First-principles data

We ran HSE06 on a carbon–gallium defect pair (C_O–Ga_Al) in alpha-Al2O3 (charge -1, spin 1/2, about C1 symmetry, nucleus: Al with 5 O at 1.87 to 2.08 Å and 1 C at 1.97 Å, 1.97 Å from the atom with the most spin) and found that its e²qQ/h of ²⁷Al is -10.3 MHz, its η is 0.13, its Voronoi spin population of the atom is 0.040 electrons, its s-projected spin magnetization within the atom's PAW sphere is 0.009 electrons, its p-orbital spin population in the atom's PAW sphere is 0.014 electrons and its d-orbital spin population in the atom's PAW sphere is 0.008 electrons. We ran r2SCAN on HSE06 geometries on silver on the aluminum site in wurtzite AlN (No. 186) (charge -1, spin 1/2, about C3v symmetry, nucleus: Al with 4 N at 1.84 to 1.91 Å, 4.97 Å from the atom with the most spin, mean of 3 alike) and found that its e²qQ/h of ²⁷Al is -3.26 MHz and its Voronoi spin population of the atom is 0.004 electrons.